crystal	symmetry	functional	remark	energy of mixing from Cu2CdGeTe4 and Ag2CdGeTe4 in the I-42m structure [meV/atom]
Ag3Cd2CuGe2Te8	#5	TM	doubtful: it includes the strain energy of another functional's geometry	1.891
AgCdCuGeTe4	#5	PET-MAD-S 1.6+D3(BJ) (machine-learned potential)	-	0.149